gaseous MnCp2, name: bis(cyclopentadienyl)manganese
functional: CCSD(T)//ωB97X-D3(BJ)
remark: a ground state's spin is unsure
adiabatic IP: 6.10 eV